DFT results

Mo on Hf's site in monoclinic HfO2 in P21/c (charge 0, spin 1, about C1 symmetry, nucleus: Mo with 7 O at 2.01 to 2.19 Å, part of the defect and with the most spin) was studied in HSE (remark: not checked against measurements; the sign means little, as η is near 1), where its ⁹⁵Mo quadrupolar coupling constant C<sub>Q</sub> equals -4.12 MHz and its quadrupolar asymmetry parameter η<sub>Q</sub> equals 0.95.